DFT results

crystal & space group & case & method & calculated band gap [eV] \\
\hline
Mo$_{7}$Nb & P4/mmm & pressure: 10 GPa & revTPSS & 0.00 \\
CuBaO$_{2}$ & Cmmm & - & PBEsol+DMFT & 1.71 \\